We ran DFT (PBEsol) on rhombohedral ZrSiC2 (R3m, rhombohedral) and found that its m_h* (harmonic average over directions) is 0.759 mₑ.
When alpha-LiH2N (I-4) (at 6 GPa) is calculated with GLLB-SC, the m_h* (harmonic average over directions) is 2.982 mₑ.
We ran r2SCAN meta-GGA on YScAlInN4 (Cm) (+2.4% uniaxial strain along [001]) (remark: doubtful) and found that its m_h* (harmonic average over directions) is 0.584 mₑ.
When monoclinic GaAl4BN6 (Cm, monoclinic) is calculated with DFT (PBE), the m_h* (harmonic average over directions) is 0.785 mₑ.